Calculated properties

Sr2AgPdNi7Au (P-6m2) was studied in DFT-PBEsol, where its net magnetization equals 0.23 Bohr magnetons per atom.